Computed values

MnVO4 (space group C2/m) by r²SCAN+U -> magnetic moment 0.0 μB per atom
orthorhombic NaMnO$_4$ (space group No. 74) by r²SCAN -> magnetic moment 0.0 μB per atom
Nb2N (space group P-3m1) by r²SCAN -> magnetic moment 0.0 μB per atom
tetragonal SrIr$_4$B$_4$ (space group No. 87) by r²SCAN -> magnetic moment 0.0 μB per atom
monoclinic CdSi$_4$P$_4$Te (space group No. 11) by r²SCAN+rVV10 -> magnetic moment 0.0 μB per atom
tetragonal Be$_3$SiB$_2$ (space group No. 122) by r²SCAN -> magnetic moment 0.0 μB per atom
triclinic LaMn$_6$GeO$_{12}$ (space group No. 2) by r²SCAN (remark: the magnetic order is undecided) -> magnetic moment 0.1 μB per atom
cubic NaYOsH$_6$ (space group No. 216) by r²SCAN -> magnetic moment 0.0 μB per atom
orthorhombic Mn$_2$Co$_3$Ge (space group No. 71) by r²SCAN -> magnetic moment 1.5 μB per atom
La2NdAu3Te3 (space group P-62m) by GGA-PBE (remark: 4f moments left out) -> magnetic moment 0.0 μB per atom
Li5AgNb4O8 (space group R-3m) by r²SCAN -> magnetic moment 0.0 μB per atom
coesite (SiO2) (space group C2/c) by r²SCAN -> magnetic moment 0.0 μB per atom